DFT results

Q: What does PBEsol give for CaZn₄ (I4/mmm) (at the lattice parameters of CaAl₄)?
A: The e-ph resistivity at 300 K (I ∥ ab) is 17.16 uOhm cm, the phonon-limited electrical resistivity ρc at 300 K is 21.86 uOhm cm, the e-ph coupling constant is 0.759 and the 300 K electron mean free path is 5.288 nm.

Task: estimate the AM05 result for MgHfAu₂ (Fm3̄m) (at the lattice parameters of MgHfPd₂).
Answer: lowest q = 0 optical phonon frequency ν_opt (minus sign if imaginary) 88.88 cm^-1

Q: What does MACE-MPA-0 (machine-learned potential) give for HfNbSi₂C₄ (P3m1) (-2.25% (0001) biaxial strain)?
A: The lowest q = 0 optical phonon frequency ν_opt (minus sign if imaginary) is 25.53 cm^-1.

Task: estimate the PET-OMAD-S (machine-learned potential) result for LaBi₂O₄Br (P4/mmm) (-0.8% uniaxial deformation along [100]).
Answer: total energy per atom referenced to zero strain 0.721 meV atom⁻¹ and tension-positive uniaxial stress -1.583 GPa

Task: estimate the PBEsol result for HfCuZn₆ (P4/mmm).
Answer: calculated band gap 0.0 eV

Task: estimate the PBEsol result for GaAl5P5As (Cm) (at 1 GPa).
Answer: calculated direct gap Eg,dir 1.689 eV

Q: What does LDA give for Ti2GaN (R-3m) (+0.75% shear strain between [1-100] and [0001])?
A: The calculated band gap is 0.0 eV.

Q: What does r2SCAN give for Cs₂HfCl₄Br₂ (C2/m) (+3% biaxial strain in (100), no Poisson relaxation) (remark: without LO-TO splitting)?
A: The highest Γ-point phonon frequency is 302 cm^-1.

Task: estimate the r2SCAN result for MgLa₂SiO₆ (R3̄).
Answer: electron effective mass 0.89 m_0

Task: estimate the MACE-MPA-0 (machine-learned potential) result for MgLaAg₂ (R3̄m).
Answer: lowest q = 0 optical phonon frequency ν_opt (minus sign if imaginary) 73.66 cm^-1

Task: estimate the PBEsol result for BaAlGa₂Si (I4mm).
Answer: formation enthalpy -0.4 eV atom⁻¹

Q: What does r2SCAN+D3(BJ) give for Hf2PtSe3STe2 (Cm) (+2% biaxial strain in the (001) plane)?
A: The average volume per atom is 26 Å^3/atom.

Task: estimate the HSE06 result for Ni₃Sn₂Pb (R32).
Answer: calculated band gap 0.0 eV

Task: estimate the SevenNet-l3i5 (machine-learned potential) result for InScGe₂O₇ (C2).
Answer: formation enthalpy -2.1 eV atom⁻¹

Q: What does LDA give for Cs2KAt3 (P-3m1)?
A: The average volume per atom is 51 Å^3/atom.

Q: What does PET-OMat-S (machine-learned potential) give for BaCaNb₂O₆ (Fm3̄m) (under an applied pressure of 7.5 GPa)?
A: The average volume per atom is 13 Å^3/atom.